Calculated properties

| compound | symmetry | case | theory | remark | result |
|---|---|---|---|---|---|
| gray tin (Sn) | - | substitutional Cr dopant, on 1 of 32 sublattice sites | PBEsol | doubtful | spin polarisation in the vicinity of the Fermi level 25.21 %; total spin magnetic moment of the cell 3.01 μB |
| Co3 Mn4 Ni1 (100) surface | I4/mmm | d_slab = 4.0 Å | r2SCAN+rVV10 | doubtful | spin polarisation in the vicinity of the Fermi level -35.84 % |
| Ge2 Ni1 Pr1 | Cmcm | - | r2SCAN | - | spin polarisation in the vicinity of the Fermi level 44.13 %; largest local spin magnetic moment μ_spin 1.967 μB |
| B2 VRu | Pm3̄m | Mn on the vanadium site, 6.25% Mn doping | r2SCAN | - | spin polarisation in the vicinity of the Fermi level 56.02 %; total spin magnetic moment of the cell 15.27 μB; largest local spin magnetic moment μ_spin 3.884 μB |
| Cr2 Mo1 N4 Nb1 | P3m1 | neutral N self-interstitial, 32-atom host supercell | r2SCAN+rVV10 | doubtful | spin polarisation in the vicinity of the Fermi level 11.55 %; largest local spin magnetic moment μ_spin 2.386 μB |
| Pt3 Ti4 | R3̄ | Mn on the Ti site (site 2 of 3), on 1 of 16 sublattice sites | r2SCAN | - | spin polarisation in the vicinity of the Fermi level -1.14 %; total spin magnetic moment of the cell 1.599 μB; largest local spin magnetic moment μ_spin 3.776 μB |
| Ba3 Fe1 O6 Sb2 (101̄0) surface | P3̄m1 | d_slab = 5.0 Å | r2SCAN | not the ground state; doubtful | spin polarisation in the vicinity of the Fermi level 78.42 % |
| VPd3Au12 | P4/mmm | neutral V-on-Au antisite (site 2 of 5), 32-atom cell | r2SCAN | - | spin polarisation in the vicinity of the Fermi level 26.27 %; total spin magnetic moment of the cell 8.92 μB; largest local spin magnetic moment μ_spin 2.608 μB |
| La1 Ni1 O3 | R3̄c | Si on the Ni site, on 1 of 8 sublattice sites | PBEsol | doubtful | spin polarisation in the vicinity of the Fermi level -1.50 % |
| Co3 Pd1 (0001) surface | P6₃/mmc | d_slab = 8.2 Å | HISS | doubtful | spin polarisation in the vicinity of the Fermi level 0.44 % |
| Co2 Fe1 Ga4 | I4/mmm | - | r2SCAN | doubtful | spin polarisation in the vicinity of the Fermi level -40.02 %; largest local spin magnetic moment μ_spin 1.980 μB |
| Ag1 Dy1 Sn1 (101̄0) surface | P6₃mc | d_slab = 4.1 Å | LDA+U | - | spin polarisation in the vicinity of the Fermi level -34.20 %; largest local spin magnetic moment μ_spin 5.081 μB |
| ErPdAsP | P4/nmm | (100) surface, 3.9 Å film | GAM | - | spin polarisation in the vicinity of the Fermi level -88.23 %; largest local spin magnetic moment μ_spin 2.224 μB |
| Co1 Cu2 Pt1 (110) surface | P4mm | d_slab = 3.8 Å | r2SCAN | doubtful | spin polarisation in the vicinity of the Fermi level -45.93 % |
| In2 Ni1 Pd9 | P4/mmm | Ag on the Pd site (site 3 of 4), on 1 of 18 sublattice sites | TM | doubtful | spin polarisation in the vicinity of the Fermi level -22.76 %; total spin magnetic moment of the cell 3.056 μB; largest local spin magnetic moment μ_spin 0.793 μB |
| Co3 Ge1 Y2 (101̄0) surface | P6₃/mmc | d_slab = 4.5 Å | HSE12s | doubtful | spin polarisation in the vicinity of the Fermi level 12.85 % |
| Cr1 Mn1 Ti1 V1 (110) surface | P4mm | d_slab = 6.1 Å | r2SCAN | doubtful | spin polarisation in the vicinity of the Fermi level -15.24 %; largest local spin magnetic moment μ_spin 3.146 μB |
| ScTiPd6 | P4/mmm | Co substituting for Pd (next to 8 Pd and 4 Ti), 1 in 24 | BEEF-vdW | - | spin polarisation in the vicinity of the Fermi level -22.76 %; largest local spin magnetic moment μ_spin 1.634 μB |
| O12 V1 Y6 | R3̄ | neutral Y-site vacancy, 38-atom host supercell | r2SCAN | - | spin polarisation in the vicinity of the Fermi level -53.06 % |
| paramontroseite VO₂ | - | Hf on the vanadium site, on 1 of 8 sublattice sites | r2SCAN+D3(BJ)-ATM | - | spin polarisation in the vicinity of the Fermi level 99.45 %; total spin magnetic moment of the cell 7 μB |
| Sc3Ir2CoSn3 | P-62m | neutral Sn-on-Ir antisite, 27-atom cell | r2SCAN+rVV10 | - | spin polarisation in the vicinity of the Fermi level 0.12 %; total spin magnetic moment of the cell 0.976 μB; largest local spin magnetic moment μ_spin 0.890 μB |
| MnCo2Sn | Fm-3m | Ni substituting for Co, 1 in 16 | r2SCAN | doubtful: the average over energy may be far from the value at the Fermi level itself, and can even change the other way | spin polarisation in the vicinity of the Fermi level 8.06 % |
| Cu3 Ni1 (110) surface | P4/mmm | d_slab = 3.5 Å | HISS | - | spin polarisation in the vicinity of the Fermi level -4.94 %; largest local spin magnetic moment μ_spin 0.952 μB |
| FeNi7 | I4/mmm | neutral Ni vacancy (next to 12 Ni), 32-atom cell | r2SCAN | doubtful: the average over energy may be far from the value at the Fermi level itself, and can even change the other way | spin polarisation in the vicinity of the Fermi level -67.49 % |
| Y2CoZn | P4/mmm | (110) surface, 4.8 Å film | HSEsol | - | spin polarisation in the vicinity of the Fermi level 1.44 %; largest local spin magnetic moment μ_spin 1.671 μB |
| Ag1 Al6 Cu1 | Fm3̄m | Mn on the Cu site, on 1 of 4 sublattice sites | LDA | doubtful | spin polarisation in the vicinity of the Fermi level -3.63 % |
| Al6 Co3 Pt1 Rh2 | Amm2 | - | HSE06 | doubtful | spin polarisation in the vicinity of the Fermi level 18.64 % |
| As1 S2 Sb2 | C2/m | Mo on the Sb site (3-fold site), on 1 of 12 sublattice sites | rVV10 | - | spin polarisation in the vicinity of the Fermi level 33.91 %; total spin magnetic moment of the cell 2.987 μB; largest local spin magnetic moment μ_spin 1.873 μB |
| Co2 Ir1 (112̄0) surface | P6̄m2 | d_slab = 3.9 Å | HISS | not the ground state; doubtful: the run may have ended in a false, metastable or unconverged electronic or spin state | spin polarisation in the vicinity of the Fermi level 56.07 %; largest local spin magnetic moment μ_spin 2.383 μB |
| 4Hb-TaSe₂ | - | vanadium on the Ta site (site 2 of 2), 25% V doping | LDA | doubtful | spin polarisation in the vicinity of the Fermi level -6.23 %; total spin magnetic moment of the cell 0.743 μB |
| C1 Cr1 Ga1 Ta1 | P3̄m1 | Si on the C site (next to 6 Cr), on 1 of 8 sublattice sites | r2SCAN | - | spin polarisation in the vicinity of the Fermi level 34.48 %; total spin magnetic moment of the cell 16.13 μB; largest local spin magnetic moment μ_spin 2.538 μB |
| Ca6 O8 V1 | I4/mmm | neutral Ca self-interstitial, 30-atom host supercell | OFR2 | - | spin polarisation in the vicinity of the Fermi level 99.99 %; total spin magnetic moment of the cell 4 μB; largest local spin magnetic moment μ_spin 1.858 μB |